Task: estimate the r²SCAN result for the W-decorated (10-13)[1-210] symmetric tilt grain boundary in hcp Ru (substitutional solute on the Ru site, 1.5 atoms nm⁻²).
Answer: minimum W–Ru separation 2.72 Å, W solute Bader net charge 0.89 e and segregation-induced normal expansion of the grain boundary, relative to the undecorated boundary 0.01 Å